amorphous Ga-Zn oxide (Ga:Zn = 2:1), O atom (bonded to 2 Ga and 1 Zn; 3.89 Å from the defect) at an O vacancy with one H 3.4 Å away (charge +1; as H on metal; the missing O was bonded to 2 Ga and 1 Zn; the metals nearest to the vacant site are Ga at 1.7 Å, Ga at 2.0 Å, Zn at 2.1 Å, Ga at 3.3 Å and Zn at 3.4 Å); DFT-r2SCAN (remark: not checked against measurements; a learned potential made the glass; without the cell's charged background, about 0.2 eV higher per unit of positive charge; with the core hole its sign may differ); initial-state O 1s binding-energy shift (relative to its element's mean in the defect-free film): 0.00 eV; initial-state O 1s binding-energy shift (relative to the same atom without the defect): 0.51 eV
amorphous In-Ga-O with In:Ga = 2:1, Ga atom (with a share of the trapped electrons; neighbours O at 1.85, 1.85 and 1.88 Å; nearest metal In at 2.64 Å; 2.77 Å from the defect) at interstitial H (charge -1; as a hydroxyl; nearest metals In at 2.5 Å, In at 2.7 Å, In at 2.7 Å, In at 2.7 Å and In at 2.8 Å); DFT-r2SCAN (remark: not checked against measurements; a learned potential made the glass; metals trap two of the electrons, and in HSE06 such forms are almost never as stable as charge +1; includes a lasting rearrangement of the glass; without the cell's charged background, about 0.2 eV higher per unit of positive charge; with the core hole its sign may differ); initial-state Ga 1s binding-energy shift (relative to its element's mean in the defect-free film): 0.28 eV; initial-state Ga 1s binding-energy shift (relative to the same atom without the defect): 0.47 eV
reaction SiH(CH3)3* → SiH(CH3)2* + CH3* on Ir(111) precovered with 1.9 hfac per nm², 1.61 nm² cell, hfac: hexafluoroacetylacetonate; harmonic transition-state theory on RPBE//rev-vdW-DF2 (remark: the barrier may be too high, as the path starts above the reactants' lowest state; may be too fast, as any rise to the separated fragments isn't counted; further bonds break past the saddle); log10 of the reaction probability per collision from the gas (300 °C, if the layer doesn't block it): -32.6
a-InGaZnO (In:Ga:Zn = 2:1:3), O atom (neighbours Zn at 2.02 Å (which has 4 O), Zn at 2.04 Å (4 O), In at 2.12 Å (5 O), Zn at 2.21 Å (5 O); 2.69 Å from the defect) at an O vacancy (charge +2; the missing O was bonded to 2 In and 1 Zn; nearest metals Zn at 2.1 Å, In at 2.2 Å, In at 2.3 Å, In at 3.3 Å and Zn at 3.5 Å); LAK with a full core hole on r²SCAN geometries (remark: such values missed their lab check; a learned potential made the glass); shift of the onset of the O K-edge absorption (relative to the same atom without the defect): -0.63 eV; shift of the centroid of the O K-edge absorption (relative to the same atom without the defect): 0.55 eV
excess sulfur atom in a-Ta<sub>36</sub>Si<sub>14</sub>N<sub>50</sub>, in one cell, at the most stable site, with nearby atoms Si 2.13, Ta 2.48, Ta 2.64, Ta 2.67 Å away, without zero-point energy; DFT-r2SCAN (remark: not checked against measurements; a most stable site has a host atom moved to another place, and a lower one may have been missed; a learned potential made the glass); solution energy at the most stable site (per atom, from triplet S2 gas): -1.80 eV
Ge(100)-(2×1), with one OH and one H on each dimer, and every OH on the same side of the row, after replacing 0.8 OH per nm² by Cl, 1.28 nm² cell; r²SCAN+rVV10; number of broken back bonds in the cell: 0
gaseous SiOI, name: iodooxosilicon; binary-encounter-Bethe (BEB) theory on G0W0 levels//ωB97X-D3(BJ) (remark: this method missed its lab check); peak total electron-impact ionization cross section: 9.73 Å²
W(CO)6 adsorbed on bare Al(111), coverage 0.91 per nm², intact; r²SCAN+rVV10 (remark: at best metastable, as a reacted form is lower in r2SCAN+rVV10); shortest nonbonded distance from adsorbate O to surface Al: 3.38 Å
ZrO<sub>2</sub>(-111) (monoclinic phase, bare surface), ligand transfer O* + BBr3 → O-BBr2* + Br*, which hands Br to a top Zr atom (originally bonded to 6 O), 1.33 nm² cell; ωB97M-V//r²SCAN+rVV10 (remark: not checked against measurements); adsorption energy before reaction (negative if bound): -3.27 eV
monoclinic gallium(III) oxide, fluorine–magnesium defect pair (F<sub>O</sub>–Mg<sub>Ga</sub>), charge 0, on the O site with 3 Ga at 1.84 to 1.94 Å and the Ga site with 6 O at 1.94 to 2.07 Å; DFT-r2SCAN (remark: such values missed their lab check); initial-state O 1s binding-energy shift from the perfect crystal (one atom 3.1 Å from the defect's centre, the 2nd highest in value of 3 sorts there): 0.08 eV; initial-state O 1s binding-energy shift from the perfect crystal (one atom 3.1 Å from the defect's centre, the highest in value of 3 sorts there): 0.14 eV; initial-state O 1s binding-energy shift from the perfect crystal (one atom 3.7 Å from the defect's centre): 0.27 eV; initial-state O 1s binding-energy shift from the perfect crystal (one atom 3.8 Å from the defect's centre): 0.11 eV; initial-state O 1s binding-energy shift from the perfect crystal (one atom 3.9 Å from the defect's centre): 0.05 eV
gaseous SeF5, name: selenium pentafluoride; binary-encounter-Bethe (BEB) theory on G0W0 levels//ωB97X-D3(BJ) (remark: not checked against measurements); electron energy at the peak of the ionization cross section: 116 eV
polar orthorhombic (Pca21) HfO2 with La on 6.25% of the cation sites and P on 6.25% of the cation sites, stress-free, one quasi-random Hf28La2P2O64 cell, single domain, axis 1 the long one and 3 along the polarization as counted from fluorite; r²SCAN+rVV10 (remark: the polar phase is strongly distorted); clamped-ion piezoelectric constant e33: 0.44 C/m²; internal-strain part of the piezoelectric constant e33: -2.45 C/m²; clamped-ion elastic constant C33: 447 GPa
HfZrO4 [Cmmm], interstitial Co; DD-RSH-CAM (remark: a lower state may be missing; this method missed its lab check on levels); zero phonon line (electron capture at charge +3): 4.50 eV; relaxation energy (electron capture at charge +3): 1.25 eV; mean phonon energy (electron capture at charge +3): 75 meV; lower bound on the Huang Rhys factor (electron capture at charge +3): 16.7; classical barrier to nonradiative capture (electron capture at charge +3): 2.10 eV; emission peak if radiative (electron capture at charge +3): 3.24 eV
GaP (F-43m) at 6.25% C occupancy of the Ga site (1.5×10²¹ C atoms per cm³), periodic array of neutral dopants, at the undoped r2SCAN lattice, no spin-orbit coupling; LAK on r²SCAN geometries (remark: not checked against measurements); calculated mean energy of the majority-spin impurity band in the gap (above the valence band edge): 1.66 eV; calculated bottom of the majority-spin impurity band in the gap (above the valence band edge): 1.17 eV; calculated top of the majority-spin impurity band in the gap (above the valence band edge): 1.80 eV; filling of the majority-spin impurity band in the gap: 83 %; share on C of the majority-spin impurity band in the gap: 19 %; share on C's neighbors of the majority-spin impurity band in the gap: 36 %
gas-phase dissociation Ga(NH2)(NHtBu)2⁺ → Ga(NH2)(NHtBu)⁺ + NHtBu; ωB97M-V//ωB97X-D3(BJ) (remark: not checked against measurements); dissociation energy at 0 K: 2.09 eV
rutile germania, hydrogen in an interstitial position, charge +1; DFT-PBEsol; on-site force constant of H (softest direction): 2.9 eV/Å²; on-site force constant of H (intermediate direction): 5.4 eV/Å²; on-site force constant of H (stiffest direction): 30.9 eV/Å²
amorphous In-Ga-Zn oxide (In:Ga:Zn = 3:1:2), In atom (with a share of the trapped electrons; neighbours O at 2.15, 2.21, 2.24, 2.28 and 2.40 Å; nearest metal In at 2.78 Å; 2.86 Å from the defect) at interstitial H (charge -1; as a hydroxyl; nearest metals Ga at 2.3 Å, Zn at 2.5 Å, In at 2.6 Å, In at 2.8 Å and Zn at 2.8 Å); DFT-r2SCAN (remark: a learned potential made the glass; it may ionize in a larger cell; metals trap two of the electrons, and in HSE06 such forms are almost never as stable as charge +1); gain of s electrons in the atom's sphere (relative to the same atom without the defect): 0.07
H2O, assisted by H<sub>3</sub>PO<sub>4</sub>, cleaving the Si-Si bond of Si(OH)<sub>2</sub>-Si in water on an edge of a ten-atom silicon cluster capped with H modelling a (100) surface, 3 further explicit waters, etchant at 1 mol/L, associative path; LC-ωPBE-D3(BJ)/SMD//B3LYP-D4 (remark: this method missed its lab check); Gibbs energy of the product complex relative to the separated reactants (25 °C): -52.6 kJ/mol
Si(100)-(2×1) with every dimer capped by one OH and one H, the OH groups aligned on one side of the row, Nb atom (bonded to 5 Cl, and to O of the surface) of intact adsorbed NbCl5, coverage 0.85 per nm²; r²SCAN ΔSCF on r²SCAN+rVV10 geometries (remark: not checked against measurements; the surface is metastable, as it has a lower form; less sure for a transition metal in a compound); initial-state part of the Nb 3d5/2 shift (relative to Nb bonded to 5 Cl in gaseous NbCl5): -0.62 eV
3C-SiC [F-43m], Al on Si's site next to P on Si's site, 3C polytype, charge 0, Cs symmetry, atom: the defect's P, with 4 C as neighbours; DFT-r2SCAN; on-site force constant (stiffest axis, with all other atoms held): 32.8 eV/Å²; on-site force constant (middle axis, with all other atoms held): 29.6 eV/Å²; on-site force constant (softest axis, with all other atoms held): 29.3 eV/Å²
amorphous SiO2 with 4.1 OH per nm², band of the torsion of OH bonded to Si (one mode per cell) at the reacting site before the step O-H* + O-MoOCl3* → (O)2MoOCl2* + HCl (earlier: MoOCl4 binds at O-H and loses Cl as HCl), 1.5 nm² cell; DFT-PBEsol (remark: not checked against measurements; one small patch, and a learned potential made the glass; less sure, as it couples to atoms that were held); infrared intensity (per cell, field normal to the surface): 11 km/mol
short-circuited Mo(110)/Hf<sub>0.5</sub>Zr<sub>0.5</sub>O<sub>2</sub>(001)/Mo(110) capacitor with a polar Pca2_1 film, 8 cation planes thick, ordered alloy, bcc Mo strained to fit the film, abrupt single-domain model, polarization counted from cubic fluorite, with 1 O added for each outermost cation at its top interface; PBEsol on r²SCAN+rVV10 geometries (remark: not checked against measurements); difference between the polarities in the two interfaces' mean electron barrier (polarized up minus down): -0.08 eV
amorphous In-Ga-O with In:Ga = 3:1, In atom (bonded to 6 O; 3.52 Å from the defect) at an O vacancy holding one H (charge +1; as H on metal; the missing O was bonded to 4 In; nearest metals In at 2.2 Å, In at 2.4 Å, In at 2.6 Å, In at 2.7 Å and Ga at 2.9 Å); DFT-r2SCAN (remark: such values missed their lab check, which had only other elements; a learned potential made the glass); quadrupole coupling C_Q of ¹¹⁵In: 171 MHz; field-gradient asymmetry η: 0.48
Cl loss from SiH<sub>2</sub>Cl<sub>2</sub>* to give SiH<sub>2</sub>Cl* and Cl* on the Si-terminated (110) facet of Mo<sub>3</sub>Si already carrying 5.9 I adatoms per nm², 1.35 nm² cell; optB88-vdW//rev-vdW-DF2 (remark: the same calculation in rev-vdW-DF2 missed its lab check on clean surfaces' barriers; an adsorbed state may be short-lived; the saddle has no imaginary mode on a rigid slab; the layer rearranges into a higher form than its reference, and a lower one may exist; DFT didn't follow the whole path); activation barrier from the adsorbed reactant: 1.95 eV
amorphous In-Ga-Zn oxide (In:Ga:Zn = 4:1:1), metal with a share of the trapped electrons at an O vacancy holding one H (charge -1; with two electrons trapped on metals); HSE06 ΔSCF on r²SCAN geometries (remark: not checked against measurements; a learned potential made the glass; most sites may ionize in a larger cell; some sites aren't minima in HSE06; some sites include a lasting rearrangement of the glass; most sites are probably less stable than at charge +1); scatter (1σ) of the core-level Ga 2p binding-energy shift (over 9 sites where that is Ga): 0.21 eV; scatter (1σ) of the core-level In 3d binding-energy shift (over 33 sites where that is In): 0.27 eV
the aqueous cleavage of the Si-N bond of Si(CH3)3-NHSiH3 (a cluster model of SiCN) by H2F3⁻, 3 further explicit waters, etchant at 1 mol/L, direct path with no adduct; ωB97M-V/SMD//B3LYP-D4 (remark: this method missed its lab check; ωB97M-V's Si-N barriers are far below those from measured etch rates); gas-phase electronic part of the Gibbs energy barrier at 25 °C: 61.0 kJ/mol; continuum solvation part of the Gibbs energy barrier at 25 °C: -70.1 kJ/mol; zero-point part of the Gibbs energy barrier at 25 °C: 10.0 kJ/mol; thermal enthalpy part of the Gibbs energy barrier at 25 °C: 3.2 kJ/mol; entropic (-TΔS) part of the Gibbs energy barrier at 25 °C: 48.0 kJ/mol
bare ruthenium (0001) substrate, band of the rock of CH3 bonded to C (the 3rd highest in wavenumber of 4 such; 2 modes per cell) at the reacting site after the step AlMe2(OiPr) → AlMe(OiPr)* + Me*, 1.0 nm² cell; r²SCAN+rVV10 (remark: not checked against measurements; the product may have lower forms); infrared intensity (per cell, field normal to the surface): 1.9 km/mol
a-Si<sub>3</sub>N<sub>4</sub> with 4.3 F/nm² and 4.3 NH/nm², surface Si atom (bonded to 3 N, and to C of the adsorbate; 2.2 Å below the adsorbate-free surface's top heavy atom) beside reacted CO (inserted into a surface Si-N bond), coverage 0.86 per nm²; r²SCAN ΔSCF on r²SCAN+rVV10 geometries (remark: its lab check passed, but had no case like this; one small patch, and a learned potential made the glass; the surface is metastable, as it has a lower form; other products may be lower); core-level Si 2p3/2 binding energy (from the vacuum level of the adsorbate-free surface, calibrated to one measured line): 106.35 eV; core-level Si 2p3/2 binding-energy shift (relative to the substrate's own line): -0.66 eV; initial-state part of the Si 2p3/2 shift (relative to the substrate's own line): -0.71 eV; final-state (screening) part of the Si 2p3/2 shift (relative to the substrate's own line): 0.05 eV
amorphous Ga-Zn-O with Ga:Zn = 1:5, O atom (bonded to 4 Zn; 3.25 Å from the defect) at an O vacancy holding one H (charge -1; as H on metal; the missing O was bonded to 4 Zn; nearest metals Zn at 1.9 Å, Zn at 2.0 Å, Zn at 2.1 Å, Zn at 2.2 Å and Zn at 3.4 Å); HSE06 on r²SCAN geometries (remark: such values missed their lab check; a learned potential made the glass; it may ionize in a larger cell; metals trap two of the electrons, and in HSE06 such forms are almost never as stable as charge +1); quadrupole coupling C_Q of ¹⁷O: -1.17 MHz
the aqueous oxidation of the Zn-Te bond of Zn(OH)(H2O)2-TeH (a cluster model of ZnTe) by Br2, 3 further explicit waters, etchant at 1 mol/L, multistep oxidation; LC-ωPBE-D3(BJ)/SMD//B3LYP-D4 (remark: this method missed its lab check; the metal has fewer neighbors than in many solids, so may react far more easily than its film; the metal may hold too few waters; ωB97M-V's barriers on metals are below measured ones); Gibbs energy barrier at 25 °C (largest rise from the reactants or any minimum reached first): 18.2 kJ/mol; log10 of the Eyring rate per bond in s⁻¹ (25 °C, 1 mol/L of etchant): 9.6
amorphous In-Zn-O with In:Zn = 5:1, O atom (bonded to 2 In and 2 Zn; 2.85 Å from the defect) at interstitial H (charge -1; as H on metal; nearest metals In at 1.9 Å, In at 1.9 Å, In at 3.2 Å, In at 3.2 Å and In at 3.5 Å); DFT-r2SCAN (remark: not checked against measurements; a learned potential made the glass; usually not the lowest form at this charge; includes a lasting rearrangement of the glass; without the cell's charged background, about 0.2 eV higher per unit of positive charge; with the core hole its sign may differ); initial-state O 1s binding-energy shift (relative to its element's mean in the defect-free film): -0.19 eV; initial-state O 1s binding-energy shift (relative to the same atom without the defect): 0.11 eV
ordered Ga<sub>0.5</sub>Al<sub>0.5</sub>Sb [P-4m2, No. 115], indium substitutional on aluminum, an ordered alloy; r²SCAN+rVV10; Bader charge of the In atom (defect charge 0): 0.50 e